Calculated properties

Task: estimate the DD-r2SCAN result for B incorporated on the Si sublattice next to a Cu interstitial in alpha-quartz SiO2 (space group No. 154) (spin magnetic moments of 1 and 0 μB in charge states -1 and -2, respectively, metastable in charge state -2) (remark: one charge is never the lowest (negative U)).
Answer: mass-weighted displacement ΔQ between charge states -1 and -2 2.77 amu^½ Å and largest single-atom relaxation between charge states -1 and -2 0.27 Å

Task: estimate the DD-r2SCAN result for Al on a lattice site next to Se on a lattice site in c-Si (spin-polarized, total moment 0 μB at charge state +1 and 1 μB at charge state 0).
Answer: mass-weighted displacement ΔQ between charge states +1 and 0 0.95 amu^½ Å and largest single-atom relaxation between charge states +1 and 0 0.08 Å

Q: What does HSE06 hybrid DFT give for interstitial Pt in α-Al2O3 (space group R-3c) (net spin 0 μB at charge 0 and 1 μB at charge -1, in a metastable form at charge 0) (remark: one charge is never the lowest (negative U))?
A: The mass-weighted displacement ΔQ between charge states 0 and -1 is 7.40 amu^½ Å and the largest single-atom relaxation between charge states 0 and -1 is 0.62 Å.

Task: estimate the DD-r2SCAN result for a vacancy on the Ga sublattice next to a H interstitial in β-Ga2O3 (gallium site having 4 oxygen neighbours, mean distance 1.84 Å, excess of spin-up over spin-down worth 1 μB at charge -1 and 0 μB at charge -2, charge -2 relaxed to a metastable form).
Answer: mass-weighted displacement ΔQ between charge states -1 and -2 2.45 amu^½ Å and largest single-atom relaxation between charge states -1 and -2 0.18 Å